Simulation summary

1. O$_2$RbSb [C2/c]: r2SCAN meta-GGA magnetic moment 0.00 μB/atom
2. CuLaOS [P4/nmm]: r2SCAN meta-GGA magnetic moment 0.00 μB/atom
3. CaGe$_2$O$_5$ [Pbam]: r2SCAN meta-GGA magnetic moment 0.00 μB/atom
4. Co5Al [P-62m]: r2SCAN meta-GGA magnetic moment 1.41 μB/atom